Task: estimate the r2SCAN result for Pt2HfIn intermetallic (space group #194).
Answer: partial DOS of Pt 5d states at E_F per eV and Pt atom 0.20, partial DOS of Hf 5d states at E_F per eV and Hf atom 0.69, partial DOS of In 5s states at E_F per eV and In atom 0.029 and partial DOS of In 5p states at E_F per eV and In atom 0.50

Task: estimate the r2SCAN+rVV10 result for BiSn4Te2Se (space group #10).
Answer: partial DOS of Se 4p states at E_F per eV and Se atom 0.20

Q: What does r2SCAN give for ordered In0.5Ga0.5 (space group #47)?
A: The partial DOS of In 5s states at E_F per eV and In atom is 0.13, the partial DOS of In 5p states at E_F per eV and In atom is 0.24, the partial DOS of Ga 4s states at E_F per eV and Ga atom is 0.12 and the partial DOS of Ga 4p states at E_F per eV and Ga atom is 0.28.

Q: What does r2SCAN give for Mg2Pd3Ga intermetallic (space group #65)?
A: The partial DOS of Pd 4d states at E_F per eV and Pd atom is 0.24, the partial DOS of Ga 4s states at E_F per eV and Ga atom is 0.093 and the partial DOS of Ga 4p states at E_F per eV and Ga atom is 0.50.

Task: estimate the r2SCAN result for SrNi2Ga5 intermetallic (space group #71).
Answer: partial DOS of Sr 4d states at E_F per eV and Sr atom 0.20, partial DOS of Ni 3d states at E_F per eV and Ni atom 0.30, partial DOS of Ga 4s states at E_F per eV and Ga atom 0.032 and partial DOS of Ga 4p states at E_F per eV and Ga atom 0.20

Task: estimate the r2SCAN result for Mg4Pd15Sn intermetallic (space group #123).
Answer: partial DOS of Pd 4d states at E_F per eV and Pd atom 0.91, partial DOS of Sn 5s states at E_F per eV and Sn atom 0.13 and partial DOS of Sn 5p states at E_F per eV and Sn atom 0.20

Q: What does r2SCAN give for Co2CrSi (space group Fm-3m)?
A: The partial DOS of Co 3d states at E_F per eV and Co atom is 0.26, the partial DOS of Cr 3d states at E_F per eV and Cr atom is 1.28 and the partial DOS of Si 3p states at E_F per eV and Si atom is 0.13.

Q: What does r2SCAN give for MnRh5Pt2 intermetallic (space group #139)?
A: The partial DOS of Mn 3d states at E_F per eV and Mn atom is 0.58, the partial DOS of Rh 4d states at E_F per eV and Rh atom is 1.29 and the partial DOS of Pt 5d states at E_F per eV and Pt atom is 1.01.

Task: estimate the r2SCAN result for Sr2CaGa intermetallic (space group #123).
Answer: partial DOS of Sr 4d states at E_F per eV and Sr atom 0.57, partial DOS of Ca 3d states at E_F per eV and Ca atom 0.61, partial DOS of Ga 4s states at E_F per eV and Ga atom 0.042 and partial DOS of Ga 4p states at E_F per eV and Ga atom 0.64

Task: estimate the r2SCAN result for Fe5Rh (space group Cmmm).
Answer: partial DOS of Fe 3d states at E_F per eV and Fe atom 0.44 and partial DOS of Rh 4d states at E_F per eV and Rh atom 0.21

Q: What does r2SCAN give for Ba5Al5Ge (space group P-6m2)?
A: The partial DOS of Ba 5d states at E_F per eV and Ba atom is 0.25, the partial DOS of Al 3p states at E_F per eV and Al atom is 0.28, the partial DOS of Ge 4s states at E_F per eV and Ge atom is 0.003 and the partial DOS of Ge 4p states at E_F per eV and Ge atom is 0.40.

Task: estimate the r2SCAN result for NiPd6Au2 (space group C2/m).
Answer: partial DOS of Ni 3d states at E_F per eV and Ni atom 0.52, partial DOS of Pd 4d states at E_F per eV and Pd atom 0.80 and partial DOS of Au 5d states at E_F per eV and Au atom 0.16

Task: estimate the r2SCAN result for BaIr2PdGa4 intermetallic (space group #166).
Answer: partial DOS of Ba 5d states at E_F per eV and Ba atom 0.40, partial DOS of Ir 5d states at E_F per eV and Ir atom 0.38, partial DOS of Pd 4d states at E_F per eV and Pd atom 0.15, partial DOS of Ga 4s states at E_F per eV and Ga atom 0.027 and partial DOS of Ga 4p states at E_F per eV and Ga atom 0.23

Q: What does r2SCAN give for TiTa2NbC4 (titanium tantalum niobium carbide) (space group #10)?
A: The partial DOS of Ti 3d states at E_F per eV and Ti atom is 0.51, the partial DOS of Ta 5d states at E_F per eV and Ta atom is 0.37, the partial DOS of Nb 4d states at E_F per eV and Nb atom is 0.57 and the partial DOS of C 2p states at E_F per eV and C atom is 0.15.

Task: estimate the r2SCAN result for FeZr6N4 (iron zirconium nitride) (space group #63).
Answer: partial DOS of Fe 3d states at E_F per eV and Fe atom 0.73, partial DOS of Zr 4d states at E_F per eV and Zr atom 0.45 and partial DOS of N 2p states at E_F per eV and N atom 0.096

Q: What does r2SCAN give for Sc4NiAu2Zn (space group R-3m)?
A: The partial DOS of Sc 3d states at E_F per eV and Sc atom is 0.69, the partial DOS of Ni 3d states at E_F per eV and Ni atom is 0.42, the partial DOS of Au 5d states at E_F per eV and Au atom is 0.089 and the partial DOS of Zn 3d states at E_F per eV and Zn atom is 0.012.

Q: What does r2SCAN give for LaMg6Cu2 intermetallic (space group #123)?
A: The partial DOS of La 5d states at E_F per eV and La atom is 1.45, the partial DOS of La 4f states at E_F per eV and La atom is 0.11 and the partial DOS of Cu 3d states at E_F per eV and Cu atom is 0.10.

Q: What does r2SCAN give for Ca3Pt3Si (calcium platinum silicide) (space group #12)?
A: The partial DOS of Ca 3d states at E_F per eV and Ca atom is 0.23, the partial DOS of Pt 5d states at E_F per eV and Pt atom is 0.19 and the partial DOS of Si 3p states at E_F per eV and Si atom is 0.52.

Task: estimate the r2SCAN result for CaPd4Cu2 intermetallic (space group #139).
Answer: partial DOS of Ca 3d states at E_F per eV and Ca atom 0.13, partial DOS of Pd 4d states at E_F per eV and Pd atom 0.26 and partial DOS of Cu 3d states at E_F per eV and Cu atom 0.11

Task: estimate the r2SCAN result for CaAgZn intermetallic (space group #12).
Answer: partial DOS of Ca 3d states at E_F per eV and Ca atom 0.57, partial DOS of Ag 4d states at E_F per eV and Ag atom 0.033 and partial DOS of Zn 3d states at E_F per eV and Zn atom 0.005

Q: What does r2SCAN give for Zr4AlGe (space group I422)?
A: The partial DOS of Zr 4d states at E_F per eV and Zr atom is 0.86, the partial DOS of Al 3p states at E_F per eV and Al atom is 0.37, the partial DOS of Ge 4s states at E_F per eV and Ge atom is 0.008 and the partial DOS of Ge 4p states at E_F per eV and Ge atom is 0.14.

Task: estimate the r2SCAN result for Y2Pt2Au (space group P4/mbm).
Answer: partial DOS of Y 4d states at E_F per eV and Y atom 0.74, partial DOS of Pt 5d states at E_F per eV and Pt atom 0.14 and partial DOS of Au 5d states at E_F per eV and Au atom 0.061

Q: What does r2SCAN give for FeIr4Al5 intermetallic (space group #123)?
A: The partial DOS of Fe 3d states at E_F per eV and Fe atom is 0.55, the partial DOS of Ir 5d states at E_F per eV and Ir atom is 0.11 and the partial DOS of Al 3p states at E_F per eV and Al atom is 0.061.

Q: What does r2SCAN give for La2ScRh4As3 (lanthanum scandium rhodium arsenide) (space group #115)?
A: The partial DOS of La 5d states at E_F per eV and La atom is 0.72, the partial DOS of La 4f states at E_F per eV and La atom is 0.093, the partial DOS of Sc 3d states at E_F per eV and Sc atom is 0.71, the partial DOS of Rh 4d states at E_F per eV and Rh atom is 0.55, the partial DOS of As 4s states at E_F per eV and As atom is 0.019 and the partial DOS of As 4p states at E_F per eV and As atom is 0.30.